Ba₂SnTiO₆ (P4/mmm, no. 123) (P4/mmm starting geometry) was studied in DFT-r2SCAN, where its energy of formation equals -2.98 eV per atom.